DFT results

## corundum (Al2O3), Hg_Al defect, spin-1 center in the +1 charge state, symmetry close to C3
DD-PBE0 on HSE06 geometries results
spin population summed over all Al atoms: -0.03 electrons
spin population summed over all Hg atoms: 0.43 electrons
spin population summed over all O atoms: 1.60 electrons

## wurtzite AlN (space group #186), Li_Al–Hf_Al complex, 0 charge state, S = 1/2, symmetry close to C1
PBEsol on HSE06 geometries results
spin population summed over all Al atoms: 0.02 electrons
spin population summed over all Hf atoms: 0.00 electrons
spin population summed over all Li atoms: 0.03 electrons
spin population summed over all N atoms: 0.95 electrons